Simulation summary

Q: What does PBEsol ΔSCF on r2SCAN+rVV10 geometries give for a Hf atom (in ClHf; bonded to Cl, and to 4 O of the surface) of the adsorbed product of the step O-H* + (O)2HfCl2* → (O)3HfCl* + HCl (earlier: HfCl4 binds at O-H and loses Cl as HCl, then the grafted group loses Cl as HCl to another O-H) on hydroxylated monoclinic HfO2(001) surface (7.6 bridging OH/nm²) (areal coverage of 0.95 per square nanometer) (remark: its lab check passed, but had no case like this; its calibration, in a metal, may not carry over; the product may have lower forms; less sure for a transition metal in a compound)?
A: The Hf 4f7/2 binding energy (referenced to the vacuum level of the adsorbate-free surface, calibrated to one measured line) is 20.71 eV.